Simulation summary

compound	space group	functional	remark	result	experiment
Hf2 N2 Se1	Immm	PET-OMat-S (machine-learned potential)	-	Hill shear modulus 49.49 GPa; VRH Young's modulus 130.8 GPa; energy per atom referenced to the P63/mmc structure 45.17 meV/atom; ν (Hill average) 0.322; longitudinal sound speed in the polycrystalline material 4.652 km s⁻¹; transverse wave speed c_T in a polycrystalline solid 2.384 km s⁻¹	-
CsCl-type PdAl	-	PET-OMAD-S (machine-learned potential)	-	Hill shear modulus 53.39 GPa; VRH Young's modulus 143.5 GPa; single-crystal elastic constant C11 190.7 GPa; single-crystal elastic constant C12 134.9 GPa; single-crystal elastic constant C44 82.28 GPa; ν (Hill average) 0.344	-
S3 Se3 Sn2 Ti1	R3	MACE-MPA-0+D3(BJ) (machine-learned potential)	-	Hill shear modulus 17.50 GPa; VRH Young's modulus 43.61 GPa; single-crystal elastic constant C11 99.90 GPa; single-crystal elastic constant C12 36.19 GPa; single-crystal elastic constant C13 14.00 GPa; single-crystal elastic constant C33 19.12 GPa	-
Cu2 S2 Se1 Sn1	Imm2	PBEsol	-	Hill shear modulus 27.15 GPa; VRH Young's modulus 72.58 GPa; ν (Hill average) 0.337; longitudinal sound speed in the polycrystalline material 4.585 km s⁻¹; transverse wave speed c_T in a polycrystalline solid 2.275 km s⁻¹; Debye temperature Θ_D from the average sound velocity 277.6 K	-
Sr2CdBi2	Cmc21	PBEsol	-	Hill shear modulus 16.17 GPa; VRH Young's modulus 40.92 GPa; ν (Hill average) 0.265; longitudinal sound speed in the polycrystalline material 2.715 km s⁻¹; transverse wave speed c_T in a polycrystalline solid 1.535 km s⁻¹; Debye temperature Θ_D from the average sound velocity 156.7 K	-
Ag2 Ge1 Mg2 Si3 Sr2	C2	PET-MAD-S 1.6 (machine-learned potential)	-	Hill shear modulus 43.07 GPa; VRH Young's modulus 104.3 GPa; ν (Hill average) 0.211; longitudinal sound speed in the polycrystalline material 5.039 km s⁻¹; transverse wave speed c_T in a polycrystalline solid 3.048 km s⁻¹; Debye temperature Θ_D from the average sound velocity 361.5 K	-
CaHgF4	P4/mmm	PBEsol	-	Hill shear modulus 27.35 GPa; VRH Young's modulus 74.83 GPa; single-crystal elastic constant C11 131.4 GPa; single-crystal elastic constant C12 84.67 GPa; single-crystal elastic constant C13 64.87 GPa	-
NaGaSiO4	I-4	PET-OMAD-S (machine-learned potential)	-	Hill shear modulus 25.65 GPa; VRH Young's modulus 65.81 GPa; single-crystal elastic constant C11 92.27 GPa; single-crystal elastic constant C12 31.09 GPa; single-crystal elastic constant C13 40.42 GPa; single-crystal elastic constant C33 56.10 GPa	-
Ag3 Bi6 Ni2 Pt1	R-3	PET-OMat-S (machine-learned potential)	-	Hill shear modulus 21.70 GPa; VRH Young's modulus 58.68 GPa; highest Γ-point phonon frequency of the simulation cell 168.1 cm^-1; enthalpy of mixing ΔH_mix from the P-3m1 end members PtAgBi2 and NiAgBi2 0.514 meV/atom; ν (Hill average) 0.352; longitudinal sound speed in the polycrystalline material 2.950 km s⁻¹	-
Ga6AlP3Bi4	R3m	PET-OMAD-S (machine-learned potential)	-	Hill shear modulus 22.13 GPa; VRH Young's modulus 58.05 GPa; single-crystal elastic constant C11 80.06 GPa; single-crystal elastic constant C12 35.34 GPa; single-crystal elastic constant C13 33.02 GPa; single-crystal elastic constant C33 101.2 GPa	-
Cu2 La2 Zn1	Immm	PET-OMat-S (machine-learned potential)	-	Hill shear modulus 18.82 GPa; VRH Young's modulus 50.91 GPa; ν (Hill average) 0.353; longitudinal sound speed in the polycrystalline material 3.416 km s⁻¹; transverse wave speed c_T in a polycrystalline solid 1.628 km s⁻¹; Debye temperature Θ_D from the average sound velocity 194.6 K	-
Ni1 O6 Zn5	C2/m	rigid-ion Morse (force field)	-	Hill shear modulus 114.3 GPa; VRH Young's modulus 286.0 GPa; ν (Hill average) 0.251; longitudinal sound speed in the polycrystalline material 6.843 km s⁻¹; transverse wave speed c_T in a polycrystalline solid 3.946 km s⁻¹; Debye temperature Θ_D from the average sound velocity 625.3 K	-
BaSrY2Se6	Cm	MACE-MPA-0+D3(BJ) (machine-learned potential)	doubtful: it relaxed to a cell whose proportions differ from the given one's by over 8%	Hill shear modulus 16.47 GPa; VRH Young's modulus 42.78 GPa; ν (Hill average) 0.299; longitudinal sound speed in the polycrystalline material 3.470 km s⁻¹; transverse wave speed c_T in a polycrystalline solid 1.859 km s⁻¹; Debye temperature Θ_D from the average sound velocity 197.8 K	-
Al2 As1 B1 P2	I-4m2	PET-OMat-S (machine-learned potential)	-	Hill shear modulus 52.56 GPa; VRH Young's modulus 132.6 GPa; single-crystal elastic constant C11 166.1 GPa; single-crystal elastic constant C12 36.40 GPa; single-crystal elastic constant C13 65.61 GPa; single-crystal elastic constant C33 172.0 GPa	-
Al2 B1 Co2 La1	P4/mmm	PET-OMat-S (machine-learned potential)	-	Hill shear modulus 57.76 GPa; VRH Young's modulus 146.8 GPa; single-crystal elastic constant C11 230.6 GPa; single-crystal elastic constant C12 42.68 GPa; single-crystal elastic constant C13 62.67 GPa; single-crystal elastic constant C33 167.9 GPa	-
In2 Sn1 Te1	I-42d	SevenNet-0 (machine-learned potential)	-	Hill shear modulus 9.71 GPa; VRH Young's modulus 26.78 GPa; single-crystal elastic constant C11 47.21 GPa; single-crystal elastic constant C12 33.76 GPa; single-crystal elastic constant C13 30.93 GPa; single-crystal elastic constant C33 44.44 GPa	-
rocksalt CsBr	-	r2SCAN	-	Hill shear modulus 5.40 GPa; VRH Young's modulus 14.12 GPa; single-crystal elastic constant C11 29.68 GPa; single-crystal elastic constant C12 3.44 GPa; single-crystal elastic constant C44 2.69 GPa; highest Γ-point phonon frequency of the simulation cell 77.34 cm^-1	CsBr (Pm-3m): Young's modulus = 22.4 GPa (polycrystal, 293 K, Hill average computed from single-crystal elastic constants); CsBr (cubic, Pm-3m): shear modulus = 8.8 GPa (293 K, polycrystal average from single-crystal data)
Ca2 K1 P2 Rb1	P4mm	PET-OMat-S (machine-learned potential)	-	Hill shear modulus 10.30 GPa; VRH Young's modulus 26.92 GPa; single-crystal elastic constant C11 46.92 GPa; single-crystal elastic constant C12 5.52 GPa; single-crystal elastic constant C13 16.49 GPa; single-crystal elastic constant C33 38.55 GPa	-
Y3ZrO	Pm-3m	SevenNet-l3i5 (machine-learned potential)	-	Hill shear modulus 27.73 GPa; VRH Young's modulus 75.24 GPa; single-crystal elastic constant C11 117.5 GPa; single-crystal elastic constant C12 72.69 GPa; single-crystal elastic constant C44 31.97 GPa; ν (Hill average) 0.357	-
Mn4HgSTe4	R3m	MACE-MPA-0 (machine-learned potential)	not the ground state	Hill shear modulus 12.71 GPa; VRH Young's modulus 34.28 GPa; single-crystal elastic constant C11 56.14 GPa; single-crystal elastic constant C12 28.60 GPa; single-crystal elastic constant C13 25.34 GPa; single-crystal elastic constant C33 69.14 GPa	-
Al1 Ga1 Ta6	Pm-3	MACE-MPA-0 (machine-learned potential)	-	Hill shear modulus 75.26 GPa; VRH Young's modulus 190.0 GPa; single-crystal elastic constant C11 258.0 GPa; single-crystal elastic constant C12 70.98 GPa; single-crystal elastic constant C44 65.07 GPa; ν (Hill average) 0.262	-
Au2 Hf3	I4/mmm	PET-OMAD-S (machine-learned potential)	-	Hill shear modulus 57.28 GPa; VRH Young's modulus 149.3 GPa; single-crystal elastic constant C11 170.3 GPa; single-crystal elastic constant C12 116.2 GPa; single-crystal elastic constant C13 99.00 GPa; single-crystal elastic constant C33 169.3 GPa	-
Na5 P1 S1	P4/mmm	SOGGA	-	Hill shear modulus 19.65 GPa; VRH Young's modulus 48.11 GPa; single-crystal elastic constant C11 62.23 GPa; single-crystal elastic constant C12 6.57 GPa; single-crystal elastic constant C13 20.22 GPa	-
Ag2 I6 Te1	P-31m	MACE-MPA-0+D3(BJ) (machine-learned potential)	-	Hill shear modulus 6.10 GPa; VRH Young's modulus 15.93 GPa; single-crystal elastic constant C11 29.35 GPa; single-crystal elastic constant C12 12.52 GPa; single-crystal elastic constant C13 6.57 GPa; single-crystal elastic constant C33 18.70 GPa	-
TiSi4C5	I-4	PET-OMAD-S (machine-learned potential)	-	Hill shear modulus 107.2 GPa; VRH Young's modulus 272.6 GPa; single-crystal elastic constant C11 315.9 GPa; single-crystal elastic constant C12 131.1 GPa; single-crystal elastic constant C13 146.9 GPa; single-crystal elastic constant C33 305.9 GPa	-
Al3 Ga4 P3 Sb4	R3m	PBEsol	-	Hill shear modulus 33.70 GPa; VRH Young's modulus 85.55 GPa; single-crystal elastic constant C11 108.9 GPa; single-crystal elastic constant C12 40.83 GPa; single-crystal elastic constant C13 32.28 GPa; single-crystal elastic constant C33 127.8 GPa	-
SnSi3	Cmcm	PBEsol	-	Hill shear modulus 46.38 GPa; VRH Young's modulus 115.5 GPa; ν (Hill average) 0.246; empirically estimated Vickers hardness 7.003 GPa; longitudinal sound speed in the polycrystalline material 6.160 km s⁻¹	-
La2 Mg1 Sr1	Pmm2	PET-OMat-S (machine-learned potential)	-	Hill shear modulus 9.99 GPa; VRH Young's modulus 25.64 GPa; ν (Hill average) 0.284; longitudinal sound speed in the polycrystalline material 2.746 km s⁻¹; transverse wave speed c_T in a polycrystalline solid 1.509 km s⁻¹; Debye temperature Θ_D from the average sound velocity 150.4 K	-
Al6 Nb1 Ti1	P4/mmm	SevenNet-0 (machine-learned potential)	-	Hill shear modulus 27.36 GPa; VRH Young's modulus 75.89 GPa; single-crystal elastic constant C11 158.1 GPa; single-crystal elastic constant C12 140.5 GPa; single-crystal elastic constant C13 65.48 GPa; single-crystal elastic constant C33 160.1 GPa	-
Au2 Ba1 Ca1 Mg1	I-4m2	PET-OMAD-S (machine-learned potential)	-	Hill shear modulus 14.15 GPa; VRH Young's modulus 38.20 GPa; single-crystal elastic constant C11 55.41 GPa; single-crystal elastic constant C12 35.58 GPa; single-crystal elastic constant C13 32.82 GPa; single-crystal elastic constant C33 68.97 GPa	-
Ag1 Cu2 Ni3 O6	C2/m	r2SCAN	doubtful: the cell is unstable against strain in DFT	Hill shear modulus 59.44 GPa; VRH Young's modulus 160.4 GPa; ν (Hill average) 0.349; longitudinal sound speed in the polycrystalline material 6.026 km s⁻¹; transverse wave speed c_T in a polycrystalline solid 2.902 km s⁻¹; Debye temperature Θ_D from the average sound velocity 451.7 K	-
half-Heusler HfPtGe	-	PET-OMAD-S (machine-learned potential)	-	Hill shear modulus 58.57 GPa; VRH Young's modulus 156.3 GPa; single-crystal elastic constant C11 212.7 GPa; single-crystal elastic constant C12 129.1 GPa; single-crystal elastic constant C44 73.45 GPa; ν (Hill average) 0.334	-